Calculated properties

Compound, Symmetry, Method, Calculated band-gap energy [eV]
In5Sb3Se3, Pmm2, hybrid DFT (HSE06), 0.56
Mo2IrCuAl2, F222, hybrid DFT (HSE06), 0.00